Simulation summary

Crystal  Symmetry  Case  Functional  Remark  Result
4H-SiC  P63mc  K on Si's site, site 2a at 0 0 0  r2SCAN with HSE06 band edges  -  charge-state transition level (2-/3-) referenced to the VBM 2.63 eV; charge-state transition level (2-/3-) under the CBM 0.52 eV
Bi<sub>2</sub>Sr<sub>2</sub>O<sub>2</sub>S<sub>3</sub>  #12  Pb at the Bi position (Pb<sub>Bi</sub>)  HSE06  further charges may be stable  charge-state transition level (+/-) referenced to the VBM 0.09 eV; charge-state transition level (+/-) under the CBM 1.99 eV
Sc<sub>5</sub>Se<sub>7</sub>(001)  #12  top layer Se, then Sc  r²SCAN  -  mean surface energy γ 0.40 J/m2; mean surface stress (f<sub>xx</sub> + f<sub>yy</sub>)/2 (tension positive) -0.6 N/m
Al<sub>2</sub>CuAgSe<sub>4</sub>(102)  #121  top layer Se, then AgCuAl<sub>2</sub>Se<sub>2</sub>  r²SCAN  -  surface energy γ 0.40 J/m2
SnYF<sub>7</sub>(001)  #4  top layer F, then 2 F, from the bulk band edges  r²SCAN  -  E<sub>vac</sub> − E<sub>CBM</sub> 4.86 eV
TaTiN(100)  #62  top layer TiN, then TiN  r²SCAN  -  WF 2.79 eV
CaF<sub>2</sub>  #225  O at the F position adjacent to a Ca vacancy defect (O<sub>F</sub>–v<sub>Ca</sub>)  r²SCAN  O_F–v_Ca(-3) may not be converged; O_F–v_Ca can rearrange into a lower defect  minimum energy found with respect to the nearest pair for charge -3 and defect–defect distance 4.51 Å -0.91 eV
Zn3SeS2  Cc  interstitial Se  HSE06  -  charge-state transition level (2+/+) referenced to the VBM 0.37 eV; charge-state transition level (2+/+) under the CBM 2.62 eV; charge-state transition level (+/0) referenced to the VBM 0.61 eV; charge-state transition level (+/0) under the CBM 2.37 eV